{"compound": "amorphous SiO2 with 4.1 OH/nm²", "system": "tetrakis(dimethylamido)hafnium adsorbed on a full inhibitor layer of 2,2,6,6-tetramethyl-3,5-heptanedione (enol) (bound by Hthd + OH* → C11H19O2* + H2O; 1.4 per nm²), lateral cell area: 1.45 nm²", "method": "ωB97M-V//r2SCAN+rVV10", "remark": "not checked against measurements; one patch of a glass that a learned potential made; the reference layer relaxed to a lower form; the slab has a lower form", "molecular adsorption energy, E(surface + molecule) − E(surface) − E(molecule) [eV]": -1.02}
{"compound": "clean TiN (100) facet", "system": "thiophene adsorbed, lateral cell area: 1.16 nm²", "method": "r2SCAN+rVV10", "remark": "not checked against measurements", "molecular adsorption energy, E(surface + molecule) − E(surface) − E(molecule) [eV]": -1.30}
{"compound": "bare Mo(110)", "system": "bis(ethylbenzene)molybdenum adsorbed on a full inhibitor layer of (dimethylamino)trimethylsilane (bound by SiMe3(NMe2) → SiC5H14N* + ½ H2; 2.0 per nm²), 1.54 nm² cell", "method": "rev-vdW-DF2//r2SCAN+rVV10", "remark": "not checked against measurements; a structure isn't fully relaxed", "molecular adsorption energy, E(surface + molecule) − E(surface) − E(molecule) [eV]": -0.64}
{"compound": "a-Si3N4 with an areal density of 4.3 per nm² for NH2 and 4.3 per nm² for NH", "system": "(cyclopentadienyl)tris(dimethylamido)hafnium adsorbed on a full inhibitor layer of trichloro(propyl)silane (bound by Si(nPr)Cl3 + H* → SiC3H7Cl2* + HCl; 2.6 per nm²), lateral cell area: 1.16 nm²", "method": "r2SCAN+rVV10", "remark": "not checked against measurements; one patch of a glass that a learned potential made; the slab has a lower form", "molecular adsorption energy, E(surface + molecule) − E(surface) − E(molecule) [eV]": -0.79}
{"compound": "clean Ru(0001)", "system": "bis(ethylbenzene)molybdenum adsorbed, lateral cell area: 1.01 nm²", "method": "rev-vdW-DF2//r2SCAN+rVV10", "remark": "this method missed its lab check on desorption; a structure isn't fully relaxed; crowded by its periodic images; the adsorbed molecule has a nearly broken bond", "molecular adsorption energy, E(surface + molecule) − E(surface) − E(molecule) [eV]": -2.77}
{"compound": "clean W(110)", "system": "tetrakis(dimethylamido)hafnium adsorbed on a full inhibitor layer of aniline (bound by aniline → C6H6N* + ½ H2; 2.0 per nm²), less one molecule per cell,, lateral cell area: 1.48 nm²", "method": "rev-vdW-DF2//r2SCAN+rVV10", "remark": "not checked against measurements", "molecular adsorption energy, E(surface + molecule) − E(surface) − E(molecule) [eV]": -2.03}
{"compound": "amorphous Al2O3 with 7.2 OH/nm²", "system": "H2O adsorbed on a full inhibitor layer of aniline (bound by aniline + OH* → C6H6N* + H2O; 4.5 per nm²), lateral cell area: 1.11 nm²", "method": "optB88-vdW//r2SCAN+rVV10", "remark": "r2SCAN+rVV10 missed its lab check on layers' densities and losses; one patch of a glass that a learned potential made; the slab has a lower form", "molecular adsorption energy, E(surface + molecule) − E(surface) − E(molecule) [eV]": -0.91}
{"compound": "amorphous HfO2 with 6.7 OH/nm²", "system": "H2O adsorbed on a full inhibitor layer of ethanethiol (bound by EtSH + OH* → C2H5S* + H2O; 3.3 per nm²), lateral cell area: 1.19 nm²", "method": "optB88-vdW//r2SCAN+rVV10", "remark": "r2SCAN+rVV10 missed its lab check on layers' densities and losses; one patch of a glass that a learned potential made; the reference surface relaxed to a lower form", "molecular adsorption energy, E(surface + molecule) − E(surface) − E(molecule) [eV]": -0.67}
{"compound": "clean Cu(111)", "system": "RuO4 adsorbed on a full inhibitor layer of CF3COOH (bound by CF3COOH → C2O2F3* + ½ H2; 6.1 per nm²), less one molecule per cell,, lateral cell area: 1.48 nm²", "method": "r2SCAN+rVV10", "remark": "not checked against measurements; the inhibitors move aside, over an unknown barrier", "molecular adsorption energy, E(surface + molecule) − E(surface) − E(molecule) [eV]": -3.52}